Simulation summary

- Ba2Pt3 (Cmce), (110) face, d_slab = 9.7 Å: PET-OMAD-S (machine-learned potential) surface energy per unit area 0.90 J m⁻²
- CeRuSn (C2/m), (010) surface, 9.5 Å film: PBEsol surface energy per unit area 1.30 J m⁻²
- NbW2 (Cmmm), (010) face, d_slab = 13.5 Å: SOGGA (remark: doubtful: it includes the strain energy of another functional's geometry) surface energy per unit area 3.26 J m⁻²
- SrCa2Al (P4/mmm), (110) surface, 8.0 Å film: LDA surface energy per unit area 0.71 J m⁻²